When CoNiSnSi in No. 99 is calculated with DFT-LDA, the lowest optical phonon frequency at Γ (imaginary shown as negative) is 124.6 cm^-1.

We ran SevenNet-0 (machine-learned potential) on LiGaS2 (lithium thiogallate) in No. 160 and found that its lowest optical phonon frequency at Γ (imaginary shown as negative) is 70.97 cm^-1.

We ran Stillinger-Weber (force field) on Hg4TeSe2S in No. 111 and found that its lowest optical phonon frequency at Γ (imaginary shown as negative) is 58.56 cm^-1.

We ran PET-MAD-S 1.6 (machine-learned potential) on OsPb in No. 198 and found that its lowest optical phonon frequency at Γ (imaginary shown as negative) is 54.65 cm^-1.

When CaF2-type cobalt disilicide is calculated with SCAN, the lowest optical phonon frequency at Γ (imaginary shown as negative) is 325.0 cm^-1.

When WMoGeSi3 in No. 6 is calculated with PET-MAD-S 1.6 (machine-learned potential), the lowest optical phonon frequency at Γ (imaginary shown as negative) is 133.2 cm^-1.

When Ag3In2Sn in P4/mmm is calculated with MACE-MPA-0 (machine-learned potential), the lowest optical phonon frequency at Γ (imaginary shown as negative) is 21.46 cm^-1.

We ran MACE-MPA-0 (machine-learned potential) on cubic perovskite yttrium orthoaluminate and found that its lowest optical phonon frequency at Γ (imaginary shown as negative) is -47.19 cm^-1.

We ran PET-MAD-S 1.6 (machine-learned potential) on AuInSe2 in No. 156 and found that its lowest optical phonon frequency at Γ (imaginary shown as negative) is 27.25 cm^-1.

We ran MACE-MPA-0 (machine-learned potential) on MnFeCo6 in No. 123 and found that its lowest optical phonon frequency at Γ (imaginary shown as negative) is 131.6 cm^-1.

We ran DFT (PBEsol) on Mg5Zn2O7 in No. 12 (+1.5% uniaxial strain along [010]) and found that its lowest optical phonon frequency at Γ (imaginary shown as negative) is 158.2 cm^-1, its ε∞ (isotropic average) is 3.784 and its orientationally averaged refractive index in the long-wavelength limit is 1.945.

We ran DFT (PBEsol) on SrHF (strontium hydride fluoride) in No. 216 (+1.5% biaxial strain in the (001) plane, other dimensions held) and found that its lowest optical phonon frequency at Γ (imaginary shown as negative) is 206.2 cm^-1 and its ε∞ (isotropic average) is 2.805.

We ran DFT (PBE) on Sr2HfNbO6 in P4/mmm and found that its lowest optical phonon frequency at Γ (imaginary shown as negative) is -130.6 cm^-1.

We ran DFT (PBE) on Pb2Hf2P3Cl3 in No. 187 and found that its lowest optical phonon frequency at Γ (imaginary shown as negative) is -52.28 cm^-1.

We ran SevenNet-l3i5 (machine-learned potential) on VMnO3 in No. 155 and found that its lowest optical phonon frequency at Γ (imaginary shown as negative) is -144.1 cm^-1.

We ran MACE-MPA-0 (machine-learned potential) on Mg3CdZn2O6 in No. 8 and found that its lowest optical phonon frequency at Γ (imaginary shown as negative) is 63.08 cm^-1.

We ran SevenNet-0 (machine-learned potential) on Cs2CuSbF6 in No. 123 and found that its lowest optical phonon frequency at Γ (imaginary shown as negative) is -212.9 cm^-1.

When Y2ScInN4 in No. 166 is calculated with MACE-MPA-0 (machine-learned potential), the lowest optical phonon frequency at Γ (imaginary shown as negative) is 79.26 cm^-1.

We ran DFT (PBE) on MgInGe in No. 216 and found that its lowest optical phonon frequency at Γ (imaginary shown as negative) is 114.2 cm^-1.

We ran DFT-LDA on cubic NaTaO3 in Pm-3m (+2% biaxial strain in the (001) plane) (remark: doubtful) and found that its lowest optical phonon frequency at Γ (imaginary shown as negative) is -142.6 cm^-1.

We ran PET-OMAD-S+D3(BJ) (machine-learned potential) on In2SeS in No. 164 and found that its lowest optical phonon frequency at Γ (imaginary shown as negative) is 23.50 cm^-1.

We ran PBE+D3(BJ) on MoSSe in No. 164 (+3% uniaxial strain along [0001]) and found that its lowest optical phonon frequency at Γ (imaginary shown as negative) is 25.86 cm^-1 and its ε∞ (isotropic average) is 12.92.

When Co2PBr in No. 187 (-1.5% biaxial strain in the (0001) plane, other dimensions held) is calculated with DFT (PBEsol), the lowest optical phonon frequency at Γ (imaginary shown as negative) is 57.96 cm^-1.

We ran DFT (PBEsol) on Pb2CGe in No. 156 and found that its lowest optical phonon frequency at Γ (imaginary shown as negative) is 28.42 cm^-1.